DFT results

Q: What does r2SCAN+DMFT at 600 K with a fixed double counting give for Mn3CrDy3CaB16 in Pm, monoclinic?
A: The resistivity change with the assumed scattering rate scaled by 0.1 is 41 % and the paramagnetic DMFT electronic thermal conductivity at 600 K is 4.0 W m-1 K-1.

Task: estimate the r2SCAN+DMFT at 600 K with a fixed double counting result for Fe12Th11C18 in I-43m, cubic (double counting: fixed, bands: r2scan, kelvin: 600).
Answer: resistivity change with the assumed scattering rate scaled by 0.1 43 %, thermoelectric power factor S²σ of the paramagnetic phase at 600 K from DMFT 0.1 μW/(cm K²) and paramagnetic DMFT electronic thermal conductivity at 600 K 9.0 W m-1 K-1

Q: What does r2SCAN+DMFT at 600 K with a fixed double counting give for Rh3NiO6 in R3, rhombohedral (double counting: fixed, bands: r2scan, kelvin: 600)?
A: The resistivity change with the assumed scattering rate scaled by 0.1 is 21 % and the paramagnetic DMFT electronic thermal conductivity at 600 K is 2.0 W m-1 K-1.

Q: What does PBEsol+DMFT at 600 K with a fixed double counting give for FeMnSi2 in P21, monoclinic (double counting: fixed, bands: pbesol, kelvin: 600)?
A: The resistivity change with the assumed scattering rate scaled by 0.1 is 22 %, the thermoelectric power factor S²σ of the paramagnetic phase at 600 K from DMFT is 0.8 μW/(cm K²) and the paramagnetic DMFT electronic thermal conductivity at 600 K is 6.4 W m-1 K-1.

Q: What does r2SCAN+DMFT at 600 K give for Ru4CuLiO8 in F-43m, cubic (double counting: following, bands: r2scan, kelvin: 600)?
A: The resistivity change with the assumed scattering rate scaled by 0.1 is 13 % and the paramagnetic DMFT electronic thermal conductivity at 600 K is 2.2 W m-1 K-1.

Q: What does r2SCAN+DMFT at 600 K with a fixed double counting give for Ni3Co in P-6m2, hexagonal (double counting: fixed, bands: r2scan, kelvin: 600)?
A: The resistivity change with the assumed scattering rate scaled by 0.1 is 39 %, the thermoelectric power factor S²σ of the paramagnetic phase at 600 K from DMFT is 0.0 μW/(cm K²) and the paramagnetic DMFT electronic thermal conductivity at 600 K is 42.8 W m-1 K-1.

Task: estimate the r2SCAN+DMFT at 600 K with a fixed double counting result for Mn3Ba in P63/mmc, hexagonal (double counting: fixed, bands: r2scan, kelvin: 600).
Answer: resistivity change with the assumed scattering rate scaled by 0.1 2 %, thermoelectric power factor S²σ of the paramagnetic phase at 600 K from DMFT 0.1 μW/(cm K²) and paramagnetic DMFT electronic thermal conductivity at 600 K 6.2 W m-1 K-1

Q: What does r2SCAN+DMFT at 600 K with a fixed double counting give for triiron aluminide (Fe3Al) in I4/mmm, tetragonal (double counting: fixed, bands: r2scan, kelvin: 600)?
A: The resistivity change with the assumed scattering rate scaled by 0.1 is 9 %, the thermoelectric power factor S²σ of the paramagnetic phase at 600 K from DMFT is 0.4 μW/(cm K²) and the paramagnetic DMFT electronic thermal conductivity at 600 K is 9.8 W m-1 K-1.